DFT results

tetragonal Mg$_2$Y$_2$AgAu$_3$ (space group I4mm, no. 107)
functional: r²SCAN
computed band-gap energy: 0.00 eV

triclinic Si$_2$S$_3$Se (space group P1, no. 1)
functional: rVV10
remark: doubtful: it relaxed to a cell whose proportions differ from the given one's by over 8%
computed band-gap energy: 2.10 eV

orthorhombic Y$_2$Zr$_2$PbSb (space group Imma, no. 74)
functional: HSE06
computed band-gap energy: 0.00 eV

TaRe3S4Se4 (space group P3m1)
functional: LDA
computed band-gap energy: 0.00 eV

tetragonal BeHg$_4$S$_5$ (space group I$\bar{4}$, no. 82)
functional: r²SCANh
computed band-gap energy: 1.16 eV

trigonal Mg$_2$Pb$_4$Se$_5$Te (space group P3m1, no. 156)
functional: r²SCAN+SOC
computed band-gap energy: 0.77 eV

trigonal RbLiHfF$_6$ (space group P312, no. 149)
functional: GW (G0W0@PBEsol)
computed band-gap energy: 10.95 eV

tetragonal LaLuCu$_2$O$_2$Te$_2$ (space group P4mm, no. 99)
functional: r²SCAN
computed band-gap energy: 1.43 eV